PBEsol ΔSCF on r2SCAN+rVV10 geometries gives an O atom (bonded to C and Si; accepting an H bond from O) of intact adsorbed (3-aminopropyl)triethoxysilane on surface-hydroxylated m-HfO2(-111) (2.3 OH_t and 2.3 OH_br per nm²) (adsorbed at an areal density of 0.76/nm²) (remark: not checked against measurements; partly dissociated, with a bond stretched by over 18%; a bond of the surface opens) a core-level O 1s binding-energy shift (relative to O bonded to C and Si in gaseous APTES) of -0.43 eV.

LAK ΔSCF on r2SCAN geometries predicts that an O atom (neighbours Zn at 1.92 Å (which has 4 O), Zn at 1.94 Å (4 O), Zn at 1.99 Å (4 O), Zn at 2.03 Å (4 O)) in amorphous Ga-Zn oxide (Ga:Zn = 1:5) (defect-free, quenched sample 6) (remark: not checked against measurements; a learned potential made the glass) has an O 1s core-level shift (CLS) from the mean O binding energy in the pristine film of 0.39 eV.

PBEsol ΔSCF on HSE06 geometries predicts that an O atom (bonded to 3 Al at 1.75 to 1.89 Å; 2.7 Å from the defect's centre; 2.6 Å into the amorphous Al2O3 from the interface) at an O vacancy with 2 N in place of 2 O beside it (charge +2; 0.6 Å into the amorphous Al2O3 from the interface) in a stack of amorphous Al2O3 on amorphous InGaZnO4 (remark: atoms' shifts narrowly missed their lab check; one small model of the interface; includes a wider rearrangement of the stack; an unsure alignment; atoms move off their sites) has an O 1s core-level shift with respect to the mean binding energy in the interior of a-Al2O3 without the defect of 0.80 eV, an initial-state term of the O 1s XPS chemical shift, measured from the mean peak position within the amorphous Al2O3 layer of the model without the defect of 0.85 eV and an O 1s final-state shift, referenced to the mean peak position in the interior of the pristine amorphous Al2O3 of -0.05 eV.

r2SCAN ΔSCF gives an O atom (neighbours Ga at 1.90 Å (which has 4 O), Ga at 1.90 Å (4 O), Ga at 2.04 Å (4 O); 2.67 Å from the defect) at an O vacancy with one H 3.1 Å away (charge -1; as H on metal; the missing O was bonded to 2 Ga and 1 Zn; the metals nearest to the vacant site are In at 1.8 Å, Zn at 2.1 Å, Ga at 2.7 Å, In at 3.0 Å and Ga at 3.1 Å) in amorphous InGaZnO_x (In/Ga/Zn molar ratio 1/1/2) (remark: not checked against measurements; a learned potential made the glass; it may ionize in a larger cell; metals trap two of the electrons, and in HSE06 such forms are almost never as stable as charge +1; without the cell's charged background, about 0.2 eV higher per unit of positive charge) an O 1s core-level shift (CLS) from the mean O binding energy in the pristine film of 0.40 eV.